DFT results

With r²SCAN+rVV10, we obtain for monoclinic NH2TeF5 in P2_1 an E(VB) − E(VB−1) of 0.00 eV.
With DFT-r2SCAN, we obtain for cubic LiRaH3 in Pm-3m an E(VB) − E(VB−1) of 1.30 eV.
Calculations on hexagonal BaPtS3 in P6_3/mmc with DFT-r2SCAN yield an E(VB) − E(VB−1) of 0.11 eV.
With r²SCAN+rVV10, we obtain for monoclinic KSbCl4 in C2/c an E(VB) − E(VB−1) of 0.24 eV.
Calculations on YVRh2Bi2 in Pmn21 with DFT-r2SCAN yield an E(VB) − E(VB−1) of 0.04 eV.
Calculations on PbVSbO6 in P312 with DFT-r2SCAN yield an E(VB) − E(VB−1) of 1.42 eV.
With DFT-r2SCAN, we obtain for trigonal KNaCrO4 in P3m1 an E(VB) − E(VB−1) of 0.01 eV.
Calculations on monoclinic Y2Br2Cl in C2/m with r²SCAN+rVV10 yield an E(VB) − E(VB−1) of 0.18 eV.
Calculations on rhombohedral Mg2ScNbO6 in R3 with DFT-r2SCAN yield an E(VB) − E(VB−1) of 0.00 eV.
Calculations on orthorhombic BaYAuS3 in Cmcm with DFT-r2SCAN yield an E(VB) − E(VB−1) of 0.04 eV.
With DFT-r2SCAN, we obtain for monoclinic VO2F in Cc an E(VB) − E(VB−1) of 0.17 eV.
Calculations on orthorhombic C8H16Br4S4Sn in Cmcm with r²SCAN+rVV10 yield an E(VB) − E(VB−1) of 0.00 eV.